When Rh on Mo's site in amorphous MoN (mean over sites) is calculated with PBEsol on r²SCAN geometries (remark: not checked against measurements; a learned potential made the glass), the substitutional defect formation energy (bulk Rh and bulk Mo reservoirs) is 1.58 eV. We ran r²SCAN+rVV10 on rescaled rev-vdW-DF2 geometries on the Al3Sc(111) slab with one Cl atom substituted at the Sc site 4.9 Å below its Al/Sc-terminated surface (chlorine relaxes away from the ideal site) (remark: the same calculation in rev-vdW-DF2 missed its lab check on pure metals) and found that its substitution energy of Cl for Sc (Cl referenced to gas-phase HCl minus ½ H2, Sc to solid Sc) is 4.66 eV. When the Si-terminated IrSi(011) slab with Br substituted at one Si site 4.5 Å below the surface (lattice constants ordered b < a < c) is calculated with rev-vdW-DF2 (remark: this method missed its lab check on pure metals; a whole plane shifted sideways, so it may depend on the slab's size), the substitution energy of Br for Si (Br referenced to gas-phase HBr minus ½ H2, Si to solid Si) is 3.76 eV. We ran BEEF-vdW on rescaled rev-vdW-DF2 geometries on the Cu(110) slab with a single Mo-for-Cu substitution at 3.7 Å depth (remark: the same calculation in rev-vdW-DF2 missed its lab check on pure metals) and found that its substitutional formation energy E_form (Mo supplied by solid molybdenum, Cu removed to solid copper) is 1.76 eV. When the Si-terminated CoSi2(111) slab with B substituted at one Si site 1.5 Å below the surface is calculated with rev-vdW-DF2 (remark: this method missed its lab check on pure metals; the thin clean slab is slightly more stable with its upper planes slid), the substitution energy of B for Si (B referenced to gas-phase BH3 minus 3/2 H2, Si to solid Si) is 0.43 eV. When the Si-terminated ZrSi2(021) slab with O substituted at one Si site 5.6 Å below the surface (axes c < a < b) is calculated with rev-vdW-DF2 (remark: this method missed its lab check on pure metals), the substitutional formation energy E_f (μ_O from gaseous H2O minus H2, μ_Si from bulk solid Si) is 1.25 eV. When the Al-terminated Al3Ta(110) slab with Ti substituted at one Al site 5.3 Å below the surface is calculated with r²SCAN+rVV10 on rescaled rev-vdW-DF2 geometries (remark: the same calculation in rev-vdW-DF2 missed its lab check on pure metals), the substitutional formation energy E_form (Ti supplied by solid titanium, Al removed to solid aluminum) is 0.67 eV. When silicon replacing one tantalum atom 0.6 Å below the nitrogen-terminated (10-11) face of ε-phase TaN is calculated with r²SCAN+rVV10 on rescaled rev-vdW-DF2 geometries (remark: the same calculation in rev-vdW-DF2 missed its lab check on pure metals), the substitutional formation energy E_form (Si supplied by solid silicon, Ta removed to solid tantalum) is 1.48 eV. We ran BEEF-vdW on rescaled rev-vdW-DF2 geometries on Zn in place of one Si atom in the top plane of the Ru/Si-terminated CsCl-type RuSi(110) surface (remark: the same calculation in rev-vdW-DF2 missed its lab check on pure metals) and found that its substitutional formation energy E_form (Zn supplied by solid zinc, Si removed to solid silicon) is 0.40 eV and its segregation energy E_seg with respect to the same type of site at a depth of 4.2 Å (negative if this site is favoured) is -0.34 eV. We ran RPBE on rescaled rev-vdW-DF2 geometries on sulfur incorporated substitutionally at one lattice site 4.0 Å into ferromagnetic nickel from its (111) surface (remark: the same calculation in rev-vdW-DF2 missed its lab check on pure metals) and found that its energy of substituting sulfur from gaseous H2S less H2 for nickel, with the removed atom going to ferromagnetic solid nickel is 0.95 eV. We ran rev-vdW-DF2 on N in place of one Ru atom 4.6 Å below the Ru(10-10) surface (N relaxes off the site) (remark: this method missed its lab check on pure metals) and found that its substitution energy of N for Ru (N referenced to gas-phase NH3 minus 3/2 H2, Ru to solid Ru) is 4.04 eV. We ran BEEF-vdW on rescaled rev-vdW-DF2 geometries on one I-for-Si substitution 2.5 Å deep in tetragonal MoSi2(112) with Si termination (remark: the same calculation in rev-vdW-DF2 missed its lab check on pure metals; metastable, as a structure with a displaced host atom lies lower) and found that its substitution energy of I for Si (I referenced to gas-phase HI minus ½ H2, Si to solid Si) is 4.09 eV and its segregation energy E_seg with respect to the same type of site at a depth of 4.4 Å (negative if this site is favoured) is 0.05 eV. We ran r²SCAN+rVV10 on rescaled rev-vdW-DF2 geometries on the Sb_Cu defect 3.5 Å beneath the Al-terminated (001) surface of θ-CuAl2 (remark: the same calculation in rev-vdW-DF2 missed its lab check on pure metals) and found that its substitution energy of Sb for Cu (Sb referenced to gas-phase SbH3 minus 3/2 H2, Cu to solid Cu) is 1.33 eV. We ran rev-vdW-DF2 on the Si-terminated PtSi(011) slab with Ta substituted at one Si site 5.1 Å below the surface (lattice constants ordered b < a < c) (remark: this method missed its lab check on pure metals) and found that its substitutional formation energy E_form (Ta supplied by solid tantalum, Si removed to solid silicon) is 1.87 eV. When V on Ta's site in amorphous Ta36Si14N50 (mean over sites) is calculated with r2SCAN (remark: not checked against measurements; a learned potential made the glass; only 1 site gave a value), the substitutional defect formation energy (bulk V and bulk Ta reservoirs) is -0.57 eV. When Ga on Ta's site in amorphous TaN (mean over sites) is calculated with r2SCAN (remark: not checked against measurements; a learned potential made the glass), the substitutional defect formation energy (bulk Ga and bulk Ta reservoirs) is 2.08 eV. We ran RPBE on rescaled rev-vdW-DF2 geometries on Pt in place of one W atom in the top plane of the W(100) surface (remark: the same calculation in rev-vdW-DF2 missed its lab check on pure metals) and found that its substitutional formation energy E_form (Pt supplied by solid platinum, W removed to solid tungsten) is -1.53 eV and its segregation energy E_seg with respect to the same type of site at a depth of 4.6 Å (negative if this site is favoured) is -2.31 eV. When the Al(111) slab with a single Ag-for-Al substitution at 4.7 Å depth is calculated with r²SCAN+rVV10 on rescaled rev-vdW-DF2 geometries (remark: the same calculation in rev-vdW-DF2 missed its lab check on pure metals), the substitutional formation energy E_form (Ag supplied by solid silver, Al removed to solid aluminum) is 0.31 eV. We ran BEEF-vdW on rescaled rev-vdW-DF2 geometries on O replacing one Si atom at a depth of 3.5 Å in Ni-terminated δ-Ni2Si(100) (lattice constants ordered b < a < c) (remark: the same calculation in rev-vdW-DF2 missed its lab check on pure metals; the clean slab may be magnetic) and found that its substitutional formation energy E_f (μ_O from gaseous H2O minus H2, μ_Si from bulk solid Si) is 3.98 eV. We ran BEEF-vdW on rescaled rev-vdW-DF2 geometries on the Ir(100) slab with a single As-for-Ir substitution at 1.8 Å depth (remark: the same calculation in rev-vdW-DF2 missed its lab check on pure metals; the real surface reconstructs, unlike this one; metastable, as a structure with a displaced host atom lies lower) and found that its substitution energy of As for Ir (As referenced to gas-phase AsH3 minus 3/2 H2, Ir to solid Ir) is 0.58 eV and its segregation energy E_seg with respect to the same type of site at a depth of 3.8 Å (negative if this site is favoured) is -0.19 eV. We ran rev-vdW-DF2 on Si-terminated NbSi2(10-12) with one Nb atom 1.2 Å below the surface replaced by Mo (remark: this method missed its lab check on pure metals) and found that its substitutional formation energy E_form (Mo supplied by solid molybdenum, Nb removed to solid niobium) is 0.32 eV and its segregation energy E_seg with respect to the same type of site at a depth of 4.1 Å (negative if this site is favoured) is -0.03 eV. When Zn in place of one Rh atom 2.2 Å below the stepped Rh(211) surface is calculated with RPBE on rescaled rev-vdW-DF2 geometries (remark: the same calculation in rev-vdW-DF2 missed its lab check on pure metals), the substitutional formation energy E_form (Zn supplied by solid zinc, Rh removed to solid rhodium) is -0.70 eV and the segregation energy E_seg with respect to the same type of site at a depth of 4.5 Å (negative if this site is favoured) is -0.35 eV. When Cl in place of one Si atom in the top plane of the Si/Ti-terminated C54-TiSi2(131) surface (unit cell with a < b < c, Cl leaves the site during geometry optimization) is calculated with BEEF-vdW on rescaled rev-vdW-DF2 geometries (remark: the same calculation in rev-vdW-DF2 missed its lab check on pure metals), the substitution energy of Cl for Si (Cl referenced to gas-phase HCl minus ½ H2, Si to solid Si) is -1.59 eV and the segregation energy E_seg with respect to the same type of site at a depth of 4.6 Å (negative if this site is favoured) is -3.59 eV. When substitutional Zn at a lattice site 4.0 Å below the stepped Mo(321) surface is calculated with rev-vdW-DF2 (remark: this method missed its lab check on pure metals), the substitutional formation energy E_form (Zn supplied by solid zinc, Mo removed to solid molybdenum) is 0.54 eV. We ran rev-vdW-DF2 on As in place of one Ta atom 0.8 Å below the Si-terminated TaSi2(10-12) surface (As relaxes off the site) (remark: this method missed its lab check on pure metals) and found that its substitution energy of As for Ta (As referenced to gas-phase AsH3 minus 3/2 H2, Ta to solid Ta) is 0.69 eV. When Br substituting for one Si atom at a depth of 4.2 Å in Si-terminated RhSi(011) (MnP structure) (lattice constants ordered b < a < c) is calculated with rev-vdW-DF2 (remark: this method missed its lab check on pure metals; a whole plane shifted sideways, so it may depend on the slab's size), the substitution energy of Br for Si (Br referenced to gas-phase HBr minus ½ H2, Si to solid Si) is 3.13 eV. When Hf in place of one Si atom in the top plane of the Si-terminated tetragonal WSi2(112) surface is calculated with r²SCAN+rVV10 on rescaled rev-vdW-DF2 geometries (remark: the same calculation in rev-vdW-DF2 missed its lab check on pure metals), the substitutional formation energy E_form (Hf supplied by solid hafnium, Si removed to solid silicon) is -0.16 eV and the segregation energy E_seg with respect to the same type of site at a depth of 4.4 Å (negative if this site is favoured) is -1.44 eV. When Al-terminated RuAl(100) with one Ru atom 4.3 Å below the surface replaced by Nb is calculated with r²SCAN+rVV10 on rescaled rev-vdW-DF2 geometries (remark: the same calculation in rev-vdW-DF2 missed its lab check on pure metals), the substitutional formation energy E_form (Nb supplied by solid niobium, Ru removed to solid ruthenium) is 0.45 eV. When the CoAl(110) slab with one Ni atom substituted at the Co site 0.2 Å below its Al/Co-terminated surface is calculated with r²SCAN+rVV10 on rescaled rev-vdW-DF2 geometries (remark: the same calculation in rev-vdW-DF2 missed its lab check on pure metals; the slab may have a lower magnetic state), the substitution energy (Ni taken from ferromagnetic solid Ni, Co returned to ferromagnetic solid Co) is -0.70 eV and the segregation energy E_seg with respect to the same type of site at a depth of 4.1 Å (negative if this site is favoured) is -0.58 eV. We ran PBEsol on r²SCAN geometries on copper in place of an tantalum atom in amorphous Ta36Si14N50 (mean value over the sites sampled) (remark: not checked against measurements; a learned potential made the glass; the glass settled further at some sites; only 1 site gave a value) and found that its substitutional defect formation energy (bulk Cu and bulk Ta reservoirs) is 1.79 eV. We ran r2SCAN on Ag on Ta's site in amorphous Ta36Si14N50 (mean over sites) (remark: not checked against measurements; a learned potential made the glass; only 1 site gave a value) and found that its substitutional defect formation energy (bulk Ag and bulk Ta reservoirs) is 2.58 eV. When the Pt(111) slab with a single W-for-Pt substitution at 4.6 Å depth is calculated with RPBE on rescaled rev-vdW-DF2 geometries (remark: the same calculation in rev-vdW-DF2 missed its lab check on pure metals; run without spin, though it may be magnetic), the substitutional formation energy E_form (W supplied by solid tungsten, Pt removed to solid platinum) is -1.86 eV.